First-principles data

* aluminum interfacial diffusion at the coincidence-lattice interface of Cu(111) against Ti(0001), commensurate 4:3 supercell, rotated 30°, with Ti strained -0.6%/-0.6%: r2SCAN (remark: this method missed its lab check; an idealized interface; may depend on the cell's width) energy of the Al interstitial or interstitialcy above the most stable state of Al there 1.98 eV